Relaxed structures from a DFT study of Be on Ga's site at the As core of the Frank partial of vacancy type in GaAs (F-43m)

They can include metastable forms and reference structures, such as a clean host or a free molecule. Learned potentials proposed many of the starting structures, and made any amorphous part.

The defect in the dipole's cell (As308BeGa307, charge -1), relaxed in r2SCAN:
616
Lattice="21.3215 -21.2769 -1.8854 20.0624 21.2769 1.9412 0 0 16.0337" pbc="T T T"
Ga 10.286 -3.6 -0.052
As 23.971 -11.877 0.05
Ga 26.292 -11.045 0.028
As 26.293 -8.586 0.033
Ga 28.541 -7.618 0.008
As 33.07 -7.457 0.032
Ga 7.869 -6.632 0.04
As 28.514 -5.208 0.023
As 14.836 -4.933 0.041
Ga 24.007 -4.545 0.042
As 7.922 -4.165 0.028
Ga 30.556 -3.881 0.036
As 35.28 -3.736 0.05
Ga 3.358 -2.956 0.027
As 24.099 -2.11 0.041
Ga 29.539 -1.699 0.033
Ga 26.361 -1.225 0.023
Ga 12.732 -0.6 0.032
As 3.504 -0.472 0.037
As 37.71 -0.355 0.048
As 19.106 -18.342 0.09
Ga 21.495 -17.581 0.092
As 21.584 -15.118 0.071
Ga 23.944 -14.341 0.059
Ga 16.945 -14.096 0.076
As 17 -11.631 0.069
Ga 19.347 -10.945 0.064
Ga 12.43 -10.39 0.075
As 19.378 -8.496 0.062
As 12.445 -7.937 0.084
Ga 21.7 -7.753 0.053
Ga 14.81 -7.364 0.051
Ga 35.273 -6.264 0.051
As 21.707 -5.308 0.054
Ga 17.183 -4.319 0.065
Ga 37.639 -2.852 0.054
As 17.224 -1.903 0.076
Ga 19.54 -1.173 0.064
Ga 14.959 2.114 0.21
As 12.606 1.73 0.851
Ga 9.477 7.561 1.785
As 7.363 6.177 1.938
As 14.093 7.652 1.924
As 9.535 10.022 1.876
As 16.307 11.024 1.95
Ga 11.686 11.329 1.911
Ga 27.466 -14.297 2.036
As 27.477 -11.793 2.04
Ga 29.691 -10.63 2.017
As 29.763 -8.164 2.032
Ga 25.152 -7.769 2.041
Ga 31.894 -6.787 2.041
As 25.151 -5.317 2.043
Ga 27.41 -4.389 2.028
As 31.889 -4.275 2.041
As 4.508 -3.835 2.03
Ga 6.9 -3.166 2.03
Ga 34.055 -2.936 2.047
As 27.726 -1.957 2.032
Ga 22.985 -1.25 2.048
As 7.181 -0.655 2.018
As 34.065 -0.305 2.04
Ga 4.822 0.312 2.017
Ga 31.872 0.995 2.03
As 22.985 1.178 2.047
Ga 25.292 1.953 2.033
As 4.972 2.814 2.009
As 32.155 3.478 2.021
Ga 7.383 3.598 2.014
Ga 34.54 4.035 2.023
As 25.299 4.36 2.023
As 18.537 4.522 2.044
Ga 27.644 4.93 2.019
Ga 20.823 5.301 2.026
As 34.65 6.522 2.011
As 27.724 7.363 2.004
As 20.845 7.742 1.993
Ga 30.102 7.871 2.006
Ga 23.158 8.481 1.996
Ga 16.337 8.581 1.962
As 30.125 10.328 1.997
As 23.188 10.924 1.981
Ga 25.528 11.609 1.987
Ga 18.612 11.865 1.964
As 25.566 14.055 1.976
As 18.637 14.321 1.954
Ga 20.978 15.104 1.965
As 21.047 17.564 1.957
As 22.681 -18.409 2.101
Ga 17.937 -17.488 2.093
As 25.121 -15.151 2.067
As 18.062 -15.009 2.08
Ga 20.425 -14.276 2.077
As 20.48 -11.813 2.067
As 13.546 -11.329 2.068
Ga 22.817 -11.046 2.057
Ga 15.898 -10.704 2.071
As 22.842 -8.587 2.054
As 15.918 -8.253 2.068
As 8.961 -7.561 2.052
Ga 18.267 -7.615 2.066
Ga 11.311 -6.949 2.059
As 18.29 -5.18 2.07
As 11.325 -4.468 2.059
Ga 20.603 -4.451 2.06
Ga 13.736 -4.099 2.059
As 20.677 -2.015 2.059
As 13.701 -1.706 2.058
Ga 16.077 -1.077 2.079
Ga 38.953 0.454 2.05
As 16.253 1.316 2.096
Ga 18.517 2.09 2.064
Ga 13.996 5.256 2.124
As 11.573 4.738 2.531
As 12.744 1.495 3.374
As 10.852 6.876 3.663
Ga 12.897 8.275 3.906
As 12.891 10.709 3.924
As 15.148 14.248 3.943
As 17.503 17.598 3.948
As 19.971 20.876 3.946
Ga 26.28 -11.045 4.046
As 26.285 -8.583 4.047
As 12.448 -7.929 4.041
Ga 28.517 -7.586 4.03
As 33.075 -7.471 4.043
As 28.501 -5.187 4.039
Ga 24.01 -4.547 4.05
Ga 30.554 -3.878 4.043
As 35.28 -3.737 4.049
Ga 3.357 -2.961 4.027
Ga 29.537 -1.698 4.018
Ga 26.361 -1.231 4.046
As 3.505 -0.477 3.998
Ga 1.166 0.394 3.994
As 30.532 0.499 4.038
Ga 35.359 0.517 4.036
As 26.396 1.15 4.047
Ga 15.035 2.106 4.033
As 8.558 2.608 4.044
As 35.616 3.05 4.031
Ga 3.754 3.647 3.995
As 28.734 4.119 4.043
As 21.913 4.451 4.038
Ga 31.122 4.483 4.037
Ga 24.218 5.192 4.043
Ga 17.429 5.343 4.046
As 31.21 6.942 4.016
Ga 33.574 7.489 4.018
As 24.271 7.622 4.001
As 17.438 7.777 3.987
Ga 26.61 8.279 3.987
Ga 19.733 8.584 3.998
As 26.643 10.712 3.985
As 19.748 11.033 3.975
Ga 29.017 11.257 3.998
Ga 15.13 11.769 3.952
Ga 22.075 11.797 3.983
As 22.121 14.254 3.972
Ga 24.475 14.97 3.981
Ga 17.466 15.128 3.956
Ga 19.873 18.399 3.956
As 19.107 -18.343 4.101
Ga 21.497 -17.585 4.107
As 21.582 -15.12 4.084
Ga 23.941 -14.345 4.075
Ga 16.943 -14.1 4.081
As 23.964 -11.879 4.063
As 16.999 -11.634 4.073
Ga 19.347 -10.946 4.072
Ga 12.437 -10.382 4.058
As 19.378 -8.497 4.069
Ga 21.702 -7.754 4.06
Ga 14.813 -7.359 4.082
Ga 7.861 -6.633 4.057
Ga 35.275 -6.266 4.058
As 21.709 -5.309 4.061
As 14.834 -4.924 4.091
Ga 17.185 -4.319 4.077
As 7.904 -4.162 4.061
Ga 37.638 -2.851 4.062
As 24.096 -2.112 4.054
As 17.237 -1.901 4.071
Ga 19.55 -1.168 4.059
Ga 12.715 -0.786 4.136
As 37.709 -0.353 4.052
Ga 8.255 0.104 4.146
As 19.554 1.263 4.097
Ga 21.853 2.016 4.052
As 15.169 4.501 4.087
Ga 10.274 -3.637 4.171
Ga 11.034 3.087 4.25
As 10.358 -1.222 4.82
Ga 28.61 1.828 4.799
Ga 9.568 7.314 5.792
As 9.602 9.867 5.835
As 7.353 6.139 5.902
As 13.995 7.522 5.939
Ga 11.686 11.305 5.927
As 27.492 -11.811 6.038
Ga 29.722 -10.677 5.961
As 29.776 -8.196 6.006
Ga 31.892 -6.786 6.039
Ga 27.409 -4.38 6.047
As 31.889 -4.271 6.047
As 4.471 -3.851 6.04
As 27.745 -1.952 6.045
As 34.125 -0.335 6.048
Ga 4.671 0.333 6.03
Ga 31.932 0.874 6.039
Ga 25.218 1.912 6.041
As 4.955 2.816 5.999
As 32.152 3.415 6.029
Ga 7.384 3.589 6.02
Ga 34.525 4.026 6.034
As 25.34 4.341 6.029
Ga 27.669 5.063 6.025
Ga 20.803 5.289 6.043
As 34.648 6.515 6.025
As 27.709 7.46 6.012
As 20.856 7.732 5.999
Ga 30.105 7.889 6.014
Ga 16.249 8.512 5.981
Ga 23.166 8.481 6.003
As 30.132 10.341 6.006
As 23.188 10.922 5.989
As 16.282 10.977 5.962
Ga 25.532 11.587 5.996
Ga 18.591 11.842 5.975
As 25.563 14.04 5.989
As 18.627 14.305 5.963
Ga 20.97 15.095 5.972
As 21.043 17.558 5.961
As 22.694 -18.408 6.114
Ga 17.935 -17.487 6.101
As 25.14 -15.153 6.076
As 18.059 -15.007 6.089
Ga 20.421 -14.276 6.085
Ga 27.501 -14.321 6.051
As 20.477 -11.812 6.077
As 13.536 -11.309 6.076
Ga 22.813 -11.043 6.067
Ga 15.896 -10.719 6.079
As 22.84 -8.585 6.064
As 15.921 -8.275 6.078
Ga 25.149 -7.764 6.052
As 8.974 -7.57 6.06
Ga 18.265 -7.621 6.075
Ga 11.36 -7.083 6.075
As 25.151 -5.313 6.054
As 18.287 -5.188 6.079
As 11.412 -4.658 6.082
Ga 20.599 -4.458 6.067
Ga 13.748 -4.001 6.104
Ga 6.84 -3.169 6.063
Ga 34.07 -2.952 6.054
As 20.651 -2.024 6.074
Ga 22.962 -1.261 6.058
Ga 16.194 -1.034 6.098
As 6.928 -0.641 6.082
Ga 38.961 0.452 6.059
As 22.94 1.167 6.053
As 16.039 1.369 6.149
Ga 18.373 2.104 6.086
As 18.504 4.531 6.071
Ga 13.892 5.071 6.07
As 13.844 -1.559 6.164
As 12.123 3.412 6.377
As 10.399 -1.183 7.349
Ga 28.611 1.83 7.273
As 10.715 6.837 7.845
Ga 12.829 8.191 7.937
As 12.875 10.656 7.936
Ga 26.292 -11.045 8.046
As 26.293 -8.586 8.05
Ga 28.541 -7.618 8.025
As 33.07 -7.46 8.049
As 28.514 -5.209 8.04
As 7.919 -4.168 8.047
Ga 10.285 -3.612 7.989
Ga 3.357 -2.957 8.047
Ga 26.361 -1.225 8.039
Ga 8.342 0.189 7.967
Ga 1.166 0.396 8.035
As 30.531 0.5 8.038
As 26.398 1.155 8.035
As 8.591 2.804 8.044
As 35.616 3.047 8.038
Ga 3.776 3.646 8.007
As 28.734 4.125 8.012
As 21.919 4.448 8.042
Ga 31.123 4.485 8.018
Ga 24.222 5.19 8.016
As 31.21 6.943 8.017
Ga 33.57 7.502 8.023
As 24.268 7.621 8.013
As 17.444 7.774 7.982
Ga 26.607 8.275 8.033
Ga 19.737 8.579 7.992
As 26.638 10.708 8.012
As 19.748 11.028 7.981
Ga 29.011 11.253 8.009
Ga 15.109 11.752 7.958
Ga 22.072 11.791 7.99
As 15.142 14.241 7.952
As 22.111 14.246 7.98
Ga 24.461 14.958 7.987
Ga 17.462 15.126 7.963
As 17.504 17.598 7.955
Ga 19.879 18.401 7.965
As 19.996 20.879 7.956
As 19.106 -18.342 8.107
Ga 21.495 -17.581 8.11
As 21.584 -15.118 8.088
Ga 23.944 -14.341 8.077
Ga 16.945 -14.096 8.093
As 23.971 -11.877 8.067
As 17 -11.631 8.086
Ga 19.346 -10.945 8.081
Ga 12.43 -10.393 8.093
As 19.378 -8.496 8.079
As 12.446 -7.941 8.106
Ga 21.7 -7.753 8.069
Ga 14.812 -7.37 8.079
Ga 7.868 -6.635 8.06
Ga 35.273 -6.266 8.068
As 21.707 -5.308 8.071
As 14.841 -4.94 8.088
Ga 24.007 -4.545 8.059
Ga 17.186 -4.318 8.085
Ga 30.556 -3.881 8.052
As 35.28 -3.737 8.066
Ga 37.638 -2.852 8.071
As 24.099 -2.111 8.057
As 17.223 -1.902 8.125
Ga 29.539 -1.7 8.053
Ga 19.539 -1.174 8.093
As 3.501 -0.473 8.061
As 37.71 -0.355 8.065
Ga 35.359 0.515 8.061
As 19.56 1.257 8.058
Ga 21.856 2.013 8.058
As 15.105 4.511 8.114
Ga 17.379 5.341 8.08
Ga 12.722 -0.617 8.185
Ga 10.75 4.313 8.163
Ga 14.93 2.106 8.264
As 12.592 1.709 8.984
Ga 9.484 7.547 9.806
As 14.092 7.647 9.941
As 9.539 10.011 9.895
Ga 11.686 11.325 9.93
Ga 29.692 -10.631 10.031
As 29.763 -8.166 10.048
Ga 27.41 -4.389 10.044
As 4.51 -3.835 10.048
As 27.727 -1.957 10.047
As 7.185 -0.655 10.048
Ga 4.829 0.311 10.04
Ga 31.872 0.995 10.046
Ga 25.293 1.953 10.05
As 4.978 2.813 10.027
As 32.155 3.478 10.037
Ga 7.396 3.586 10.044
Ga 34.54 4.035 10.039
As 25.299 4.36 10.04
Ga 27.644 4.929 10.036
Ga 20.818 5.299 10.044
As 7.367 6.169 9.956
As 34.65 6.522 10.028
As 27.724 7.362 10.021
As 20.843 7.739 10.01
Ga 30.102 7.87 10.023
Ga 23.156 8.479 10.013
Ga 16.334 8.577 9.98
As 30.124 10.327 10.015
As 23.187 10.923 9.998
As 16.306 11.021 9.967
Ga 25.526 11.607 10.005
Ga 18.61 11.863 9.981
As 25.564 14.054 9.994
As 18.636 14.32 9.971
Ga 20.977 15.103 9.982
As 21.046 17.563 9.975
As 22.683 -18.409 10.118
Ga 17.937 -17.488 10.11
As 25.123 -15.152 10.083
As 18.062 -15.009 10.097
Ga 20.425 -14.276 10.094
Ga 27.468 -14.299 10.05
As 20.479 -11.813 10.084
As 27.477 -11.794 10.056
As 13.546 -11.33 10.086
Ga 22.817 -11.046 10.073
Ga 15.898 -10.706 10.09
As 22.842 -8.587 10.07
As 15.92 -8.257 10.092
Ga 25.152 -7.769 10.057
As 8.962 -7.559 10.071
Ga 18.267 -7.615 10.084
Ga 11.312 -6.943 10.079
Ga 31.894 -6.788 10.057
As 25.151 -5.317 10.059
As 18.291 -5.181 10.09
As 11.331 -4.469 10.088
Ga 20.603 -4.452 10.078
As 31.889 -4.276 10.057
Ga 13.736 -4.051 10.088
Ga 6.902 -3.163 10.052
Ga 34.055 -2.936 10.064
As 20.683 -2.016 10.081
Ga 22.988 -1.25 10.066
Ga 16.023 -1.084 10.118
As 34.065 -0.305 10.057
Ga 38.952 0.454 10.067
As 22.987 1.178 10.062
As 16.249 1.308 10.126
Ga 18.509 2.086 10.084
As 18.532 4.518 10.061
Ga 13.991 5.25 10.141
As 13.64 -1.669 10.236
As 11.58 4.709 10.551
As 12.731 1.335 11.47
As 10.856 6.853 11.683
Ga 12.894 8.265 11.923
As 12.891 10.702 11.941
Ga 28.517 -7.585 12.045
Ga 3.358 -2.96 12.044
Ga 29.537 -1.697 12.035
As 3.505 -0.477 12.015
Ga 1.168 0.394 12.011
As 35.616 3.05 12.048
Ga 3.757 3.645 12.012
As 31.21 6.942 12.033
Ga 33.574 7.488 12.035
As 24.271 7.623 12.018
As 17.434 7.769 12.004
Ga 26.61 8.28 12.004
Ga 19.729 8.58 12.015
As 26.642 10.713 12.002
As 19.747 11.03 11.992
Ga 29.016 11.26 12.016
Ga 15.129 11.765 11.969
Ga 22.073 11.796 12
As 15.147 14.246 11.96
As 22.121 14.253 11.989
Ga 24.476 14.971 12
Ga 17.465 15.127 11.973
As 17.502 17.597 11.964
Ga 19.872 18.398 11.974
As 19.97 20.876 11.965
As 19.107 -18.343 12.118
Ga 21.497 -17.584 12.122
As 21.582 -15.12 12.101
Ga 23.941 -14.345 12.09
Ga 16.944 -14.101 12.098
As 23.963 -11.879 12.08
As 17 -11.636 12.091
Ga 26.279 -11.044 12.061
Ga 19.347 -10.946 12.089
Ga 12.437 -10.379 12.075
As 26.284 -8.583 12.064
As 19.379 -8.497 12.086
As 12.449 -7.928 12.059
Ga 21.702 -7.755 12.077
As 33.075 -7.472 12.059
Ga 14.811 -7.35 12.101
Ga 7.867 -6.617 12.074
Ga 35.275 -6.266 12.074
As 21.71 -5.31 12.079
As 28.5 -5.186 12.055
As 14.829 -4.919 12.11
Ga 24.011 -4.547 12.067
Ga 17.178 -4.314 12.094
As 7.92 -4.147 12.079
Ga 30.554 -3.877 12.059
As 35.28 -3.737 12.066
Ga 37.638 -2.851 12.079
As 24.101 -2.113 12.071
As 17.234 -1.898 12.088
Ga 19.544 -1.168 12.075
Ga 26.364 -1.23 12.062
Be 12.689 -0.787 12.143
As 37.709 -0.353 12.069
As 30.532 0.5 12.055
Ga 35.359 0.517 12.053
As 26.397 1.151 12.063
As 19.56 1.263 12.111
Ga 21.856 2.016 12.068
Ga 14.992 2.078 12.052
As 8.581 2.589 12.062
As 28.735 4.119 12.06
As 15.159 4.479 12.099
As 21.913 4.451 12.054
Ga 31.122 4.484 12.054
Ga 24.218 5.192 12.06
Ga 17.416 5.331 12.063
Ga 10.288 -3.577 12.187
Ga 8.323 0.069 12.169
Ga 11.079 3.017 12.247
As 10.479 -1.166 12.79
Ga 28.611 1.829 12.817
Ga 9.565 7.315 13.802
As 7.354 6.136 13.916
As 9.601 9.869 13.85
Ga 11.686 11.305 13.942
Ga 29.72 -10.673 13.974
As 29.775 -8.192 14.022
As 13.779 -1.495 14.008
Ga 4.683 0.332 14.041
As 4.963 2.816 14.013
As 32.152 3.415 14.046
Ga 7.397 3.583 14.023
As 25.341 4.342 14.045
Ga 27.669 5.064 14.042
As 34.648 6.514 14.042
As 13.996 7.519 13.956
As 27.71 7.461 14.028
As 20.857 7.733 14.015
Ga 30.105 7.891 14.031
Ga 16.249 8.511 13.997
Ga 23.167 8.483 14.02
As 30.133 10.343 14.023
As 23.19 10.925 14.006
As 16.282 10.976 13.979
Ga 25.535 11.593 14.012
Ga 18.59 11.841 13.991
As 25.57 14.046 14.006
As 18.627 14.305 13.98
Ga 20.97 15.095 13.988
As 21.044 17.558 13.978
As 22.695 -18.407 14.129
Ga 17.935 -17.487 14.118
As 25.14 -15.153 14.091
As 18.059 -15.007 14.106
Ga 20.421 -14.275 14.102
Ga 27.5 -14.319 14.062
As 20.477 -11.812 14.094
As 27.492 -11.81 14.053
As 13.536 -11.308 14.092
Ga 22.813 -11.043 14.084
Ga 15.897 -10.719 14.095
As 22.84 -8.585 14.082
As 15.922 -8.276 14.091
Ga 25.15 -7.764 14.069
As 8.977 -7.564 14.075
Ga 18.265 -7.62 14.091
Ga 11.361 -7.069 14.088
Ga 31.892 -6.785 14.055
As 25.151 -5.313 14.072
As 18.286 -5.187 14.093
As 11.418 -4.647 14.084
Ga 20.598 -4.458 14.083
Ga 27.409 -4.38 14.064
As 31.889 -4.269 14.063
Ga 13.742 -3.932 14.102
As 4.475 -3.848 14.056
Ga 6.845 -3.162 14.077
Ga 34.07 -2.951 14.071
As 20.655 -2.024 14.085
As 27.745 -1.951 14.064
Ga 22.965 -1.26 14.074
Ga 16.138 -1.046 14.097
As 6.939 -0.64 14.086
As 34.125 -0.335 14.065
Ga 38.961 0.452 14.075
Ga 31.932 0.874 14.056
As 22.942 1.167 14.069
As 16.056 1.364 14.149
Ga 25.22 1.912 14.058
Ga 18.379 2.103 14.098
Ga 34.525 4.026 14.051
As 18.505 4.531 14.086
Ga 13.901 5.068 14.087
Ga 20.803 5.29 14.059
As 12.111 3.431 14.397
As 10.399 -1.178 15.325
Ga 28.612 1.831 15.291
As 10.709 6.853 15.86
Ga 8.351 0.188 15.967
Ga 1.167 0.396 16.049
Ga 3.777 3.646 16.017
As 28.734 4.126 16.029
Ga 31.123 4.485 16.035
Ga 24.223 5.191 16.032
As 31.21 6.943 16.034
Ga 33.57 7.503 16.04
As 24.269 7.622 16.029
As 17.448 7.778 15.998
Ga 12.831 8.194 15.952
Ga 26.608 8.277 16.049
Ga 19.74 8.582 16.009
As 12.875 10.659 15.952
As 26.64 10.71 16.028
As 19.75 11.031 15.997
Ga 29.012 11.258 16.025
Ga 15.11 11.754 15.974
Ga 22.074 11.793 16.006
As 15.142 14.242 15.968
As 22.113 14.248 15.996
Ga 24.463 14.961 16.002
Ga 17.463 15.126 15.98
As 17.504 17.599 15.972
Ga 19.88 18.401 15.981
As 19.995 20.879 15.972
As 30.531 0.5 16.055
Ga 35.359 0.515 16.078
As 26.398 1.155 16.052
As 19.564 1.258 16.072
Ga 21.859 2.014 16.074
As 8.591 2.809 16.061
As 35.616 3.047 16.055
As 21.92 4.449 16.057
As 15.115 4.519 16.132
Ga 17.387 5.347 16.096
Ga 10.735 4.337 16.175
